## pristine Mo(110), C atom (bonded to 2 H, N and C; one of 4 alike) of intact adsorbed Zr(NEtMe)4, surface coverage 0.65 nm⁻²
r²SCAN ΔSCF on r²SCAN+rVV10 geometries results
remark: its lab check passed, but had no case like this
C 1s BE (vs. EF, one-point calibration to experiment): 285.62 eV

## hydroxyl-terminated hexagonal La2O3(0001) with a surface OH density of 10.0 nm⁻², C atom (in C7H12HfNO; bonded to 3 H and N; one of 2 alike) of the adsorbed product of the step O-Hf(C5H5)(NMe2)2* + H2O → O-Hf(C5H5)(NMe2)(OH)* + HNMe2 (earlier: HfCp(NMe2)3 binds at O-H and loses NMe2 as HNMe2), surface coverage 0.83 nm⁻²
PBEsol ΔSCF on r²SCAN+rVV10 geometries results
remark: its lab check passed, but had no case like this; one of several forms of this termination; the surface is metastable, as it has a lower form; the product may have lower forms; a little less sure, as it converged slowly
C 1s binding energy (referenced to the vacuum level of the adsorbate-free surface, calibrated to one measured line): 289.19 eV